An O atom (bonded to 3 In at 2.07 to 2.18 Å) in a-InGaZnO$_{4}$ (cooling rate 3 K/ps) (pristine structure from quench run 2) was studied in r2SCAN (remark: such values missed their lab check; a learned potential made the glass), where its ¹⁷O quadrupolar coupling constant C_Q equals 5.25 MHz and its EFG asymmetry parameter η equals 0.51.